First-principles data

monoclinic ZnWO4, (001) facet, 10.0 Å thick by PBE → conduction band minimum below the vacuum level 4.5 eV
MgGeP2 (space group I-42d, No. 122), (110) facet, 4.1 Å thick by rev-vdW-DF2 → conduction band minimum below the vacuum level 4.4 eV
SnGeSeTe (space group R3m, No. 160), (11-20) facet, 19.1 Å thick by r2SCAN+rVV10 → conduction band minimum below the vacuum level 4.2 eV
BeCdSSe (space group R3m), (11-20) surface, 5.8 Å film by PBEsol → conduction band minimum below the vacuum level 3.8 eV